Calculated properties

Compound; Space group; System; Method; Remark; Surface energy [J/m2]
NbW2MoSi8; Cmmm, orthorhombic; (010)-oriented surface, film thickness 7.9 Å; DFT (PBE); doubtful: it includes the strain energy of another functional's geometry; 2.28